Simulation summary

With DFT-r2SCAN, we obtain for alpha-YSF (P4/nmm) an energy at which optical absorption first reaches 10 per micrometre of 4.095 eV, a spectral reflectance at 589 nm of 18.81 %, a refractive index n (λ = 589 nm) of 2.531, a k at 589 nm of 0.030, a refractive index n (λ = 193 nm) of 2.712 and a k at 193 nm of 2.294.